Simulation summary

Calculations on a (212)-oriented Co₅Ir₂Pd₈ surface (P-1, triclinic) (slab: large) with r²SCAN yield a meta-GGA (r2SCAN) adsorption energy for *H of -0.68 eV, a ΔE_ads(OH) at the r²SCAN level of -0.58 eV and a difference in adsorption energy (H minus OH) at the r2SCAN level of -0.10 eV.
With r2SCAN+rVV10, we obtain for CuRh2Te4 (C2/m) a mass per unit volume of 8.40 g/cm³, a ΔE vs. competing phases of 52 meV/atom, an E_coh per atom of 4.04 eV/atom and an electronic density of states at the Fermi level N(EF) of 0.30 per eV per atom.
Calculations on KSe₄Ta₂₅Te₆ (P4, tetragonal) with a learned potential, on a structure that the potential relaxed and DFT didn't yield a volume of the MLFF-optimized structure without DFT optimization of 22.17 A^3/atom, a MLFF formation energy E_form of the MLFF-optimised structure without DFT re-optimisation of -0.329 eV/atom and a machine-learned force field energy above the hull of competing phases (MLFF-optimised geometry, not optimised by DFT) of 36 meV/atom.
With r²SCAN, we obtain for CdLi₈S₁₀Sn₄Te₃ (C2, monoclinic) a volume per atom of 24.5 A^3/atom.
Calculations on CsRb₂SSe₃V (Cmc2₁, orthorhombic) with r2SCAN+rVV10 yield an E_form of -1.27 eV/atom.
Calculations on BiS₂SbTe (Pnma, orthorhombic) with r2SCAN+D4 yield a mass per unit volume of 6.25 g/cm³ and a ΔE vs. competing phases of 50 meV/atom.
Calculations on AcFO₃₁Rb₃₂Ti₇ (P1, triclinic) with r2SCANh yield a net spin moment of 0.00 μB per atom.
With r²SCAN, we obtain for CCaGa₂Mn₂ (P4/mmm, tetragonal) a shear modulus of 67 GPa and a Young modulus of 164 GPa.
Calculations on a (101)-oriented AlCuNi₂Pt₉Zn₃ surface (Pmmm, orthorhombic) with r²SCAN yield a r2SCAN-calculated energy of nondissociative adsorption of H₂O of -0.62 eV.
Calculations on a (001)-oriented Ca₆HfO₃₂Sc₁₅Th₂ surface (Pm, monoclinic) with r²SCAN yield a surface energy σ of 1.11 J/m2.
Calculations on Al₃Na (Cmcm, orthorhombic) with r²SCAN yield a net spin moment of 0.00 μB per atom.
With r2SCAN+rVV10, we obtain for Al2SbP (I-42d) a mass per unit volume of 3.52 g/cm³, a ΔE vs. competing phases of 36 meV/atom and an E_coh per atom of 3.90 eV/atom.
With r2SCAN+U, we obtain for Fe2GaV3O12 (Cmcm) a largest local moment of 4.00 μ_B, a magnetization of 0.00 T and an energy by which FM order is favored over the best competing order of -15 meV per magnetic atom.
Calculations on N₆Re₄V₃ (P-6m2, hexagonal) with GGA-PBEsol yield a net spin moment of 0.00 μB per atom.
With r²SCAN, we obtain for Ge₁₈Hf₁₇ (Cmcm, orthorhombic) a net spin moment of 0.00 μB per atom.
Calculations on ClNbS₅W₂ (R3m, rhombohedral) with an optimally tuned hybrid (PBE-based, with a spin-orbit correction) yield a computed smallest vertical gap minus fundamental gap at the optimally tuned hybrid level of 0.67 eV.